Computed values

r2SCAN gives the (11-21) surface of hexagonal Laves phase VBe2 a surface energy of 3.1 J/m². r²SCAN+U predicts that the (210) surface of NiGeTeO6 in P42nm (remark: may be polar) has a surface energy of 1.4 J/m². r2SCAN predicts that the (111) surface of CsCl-type CaCd has a surface energy of 0.8 J/m². r2SCAN predicts that the (31-2) surface of Ti5Te8 in #12 has a surface energy of 0.4 J/m².